DFT results

ωB97M-V//ωB97X-D3(BJ) run on gaseous FeCl2(CO)2, name: dicarbonyldichloroiron (remark: not checked against measurements; a ground state's spin is unsure) finished: adiabatic ionization energy = 9.16 eV